PBEsol on r2SCAN geometries predicts that dissolved Sn in Nb4N3 (space group I4/mmm) (rich limits set by the pure elements or spontaneous vacancies, ignoring other compounds) (remark: the same calculation in r2SCAN missed its lab check; this route is in doubt) has an equilibrium activation energy Q for diffusion via Nb vacancies in the Nb-rich limit, measured from its lowest-energy site of 5.16 eV and a N-rich equilibrium activation enthalpy of diffusion via V_Nb, with its most stable site as the zero of energy of 3.12 eV.
RPBE on r2SCAN geometries predicts that dissolved Bi in Nb2N (space group P-31m) (rich limits set by the pure elements or spontaneous vacancies, ignoring other compounds) (remark: the same calculation in r2SCAN missed its lab check; this route is in doubt) has an equilibrium activation energy Q for diffusion via Nb vacancies in the Nb-rich limit, measured from its lowest-energy site of 5.10 eV and a N-rich equilibrium activation enthalpy of diffusion via V_Nb, with its most stable site as the zero of energy of 3.89 eV.